transition-state theory on HSE06-D3(BJ)//r2SCAN+rVV10 gives the etch step (*Ge)Ge(OH)3 + H2O(g) + H2O(g) → *GeH + Ge(OH)4(g) + H2O(g) (H2O breaking the last Ge-Ge back bond, with a second H2O as the proton's relay; once the site has reacted with 2 H2O) on Si0.5Ge0.5(100)-(2×1), with one H on each dimer atom (1.22 nm² cell) (remark: r2SCAN+rVV10 missed its lab check on barriers; a higher saddle may lie on the way; a lower path may exist; one random arrangement of the alloy) a log10 of the rate constant of crossing the barrier in s⁻¹ (from the adsorbed state, 25 °C) of -17.7, a log10 of the rate constant of crossing the barrier in s⁻¹ (from the adsorbed state, 250 °C) of -5.2 and a log10 of the rate constant of crossing the barrier in s⁻¹ (from the adsorbed state, 600 °C) of 1.5.